First-principles data

formula  case  theory  remark  result
bare tungsten(110)  HfCl4 adsorbed on a full inhibitor layer of phenylphosphonic acid (bound by PhPO3H2 → PC6H6O3* + ½ H2; 2.0 per nm²), A = 1.48 nm², P = 10 Pa  transition-state theory on rev-vdW-DF2//r²SCAN+rVV10  not checked against measurements; with estimated vibrations  log10(equilibrium coverage) of the molecularly adsorbed species at 250 °C, as a fraction of sites and with reactions neglected -3.8
bare ruthenium(0001)  bis(cyclopentadienyl)dimethylhafnium adsorbed on a full inhibitor layer of aniline (bound by aniline → C6H6N* + ½ H2; 1.9 per nm²), less one molecule per cell,, 1.57 nm² supercell  transition-state theory on rev-vdW-DF2//r²SCAN+rVV10  not checked against measurements; with estimated vibrations  Arrhenius activation energy of molecular desorption at 250 °C 1.51 eV; log10 of the rate constant for non-dissociative desorption in s⁻¹ at 150 °C 2.3; log10 of the rate constant for non-dissociative desorption in s⁻¹ at 250 °C 5.8; log10 of the rate constant for non-dissociative desorption in s⁻¹ at 350 °C 8.1
disordered RuO2 layer on Ru(0001), with 3.8 OH per nm² (a model of ruthenium's native oxide)  reaction O-H* + Ru(EtCp)2 → O-Ru(EtCp)* + EtCpH (Ru(EtCp)2 = bis(ethylcyclopentadienyl)ruthenium) at a full inhibitor layer of aniline (bound by aniline + OH* → C6H6N* + H2O; 3.8 per nm²), less one molecule per cell,, A = 1.57 nm², P = 10 Pa  transition-state theory on rev-vdW-DF2//r²SCAN+rVV10  not checked against measurements; its electronic state is in doubt; one patch of a glass that a learned potential made; with estimated vibrations  log10 of the net turnover frequency in s⁻¹ at 150 °C, neglecting competing reactions -15.8; log10 of the net turnover frequency in s⁻¹ at 250 °C, neglecting competing reactions -13.1; log10 of the net turnover frequency in s⁻¹ at 350 °C, neglecting competing reactions -11.3
bare Cu(111)  (1-ethyl-1,4-cyclohexadiene)(ethylbenzene)ruthenium adsorbed, 1.48 nm² cell  optB88-vdW//r²SCAN+rVV10  not checked against measurements  E_ads of the molecule (negative = bound) -1.11 eV